With r2SCAN, we obtain for BaMgRb₂Sb₂ (space group P4̄m2) a volume of 42.5 Å³ per atom.
Calculations on AlCuNiTi (space group F4̄3m) (+1% biaxial strain parallel to (001)) with PBEsol yield a density of states within about 0.2 eV of the Fermi level of 0.515 states/eV per atom, a mean Fermi velocity of 3.110 10⁵ m/s, an energy relative to the unstrained cell of 1.329 meV/atom and a mean in-plane stress, positive in tension of 1.626 GPa.